Task: estimate the DFT (r2SCAN) result for PdCrTiO6 (P4_2nm).
Answer: shortest Cr–O bond length 1.89 Å, shortest Ti–O bond length 1.92 Å and shortest Pd–O bond length 1.98 Å

Task: estimate the DFT (r2SCAN) result for MnCo2GaN (P4/mmm).
Answer: free-carrier plasma energy without interband screening 3.63 eV, minimum principal-axis bare plasma energy ħω_p,min 3.11 eV, energy of the lowest plasmon mode 7.71 eV, αs (opaque sample) 50 %, daylight transmission at 10 nm thickness 33 % and width of the hyperbolic frequency range 0.00 eV

Task: estimate the hybrid DFT (HSE06) result for NiTi3V2(PO4)6 (R3).
Answer: theoretical band-gap energy 1.74 eV

Task: estimate the DFT (r2SCAN) result for WNi2Rh2 (C2/m).
Answer: average volume per atom 12.9 Å3/atom

Q: What does DFT (r2SCAN) give for Sr3Cu3Si (C2/m)?
A: The mean Bader charge on strontium atoms is 1.25 e, the mean Bader charge on copper atoms is -0.95 e and the mean Bader charge on silicon atoms is -0.90 e.

Q: What does r2SCAN+rVV10 give for RaInSb (Pnma)?
A: The main component Vzz of the EFG tensor at Ra is 14.7 ×10²¹ V/m², the EFG asymmetry (Ra) is 0.11, the main component Vzz of the EFG tensor at In is 8.68 ×10²¹ V/m², the EFG asymmetry (In) is 0.17, the magnitude of the In quadrupole coupling constant is 162 MHz and the highest-frequency In NQR line is 26.9 MHz.

Q: What does r2SCAN+rVV10 give for BaZrSeS2 (P4/mmm)?
A: The me* is 0.26 m0.

Task: estimate the r2SCAN+rVV10 result for K2LaBiTe4 (P2/m).
Answer: heat of formation -1.23 eV per atom

Task: estimate the DFT (r2SCAN) result for ScCoRhIn (F-43m).
Answer: mean atoms-in-molecules (AIM) basin volume for Sc 10.1 Å^3, mean atoms-in-molecules (AIM) basin volume for Co 15.5 Å^3, mean atoms-in-molecules (AIM) basin volume for Rh 20.9 Å^3 and mean atoms-in-molecules (AIM) basin volume for In 17.2 Å^3

Task: estimate the DFT (r2SCAN) result for Fe3Ni6Zn (P2_1/m).
Answer: local magnetic moment on Zn -0.04 μ_B

Q: What does DFT (r2SCAN) give for Hf3FeAl12 (P4/mmm)?
A: The mean atoms-in-molecules (AIM) basin volume for Hf is 17.1 Å^3, the mean atoms-in-molecules (AIM) basin volume for Fe is 17.6 Å^3 and the mean atoms-in-molecules (AIM) basin volume for Al is 15.7 Å^3.

Q: What does r2SCAN+U give for Ca2Cu(PO4)2 (C2/m)?
A: The mean Bader charge on calcium atoms is 1.67 e, the mean Bader charge on copper atoms is 1.27 e, the mean Bader charge on phosphorus atoms is 3.86 e and the mean Bader charge on oxygen atoms is -1.54 e.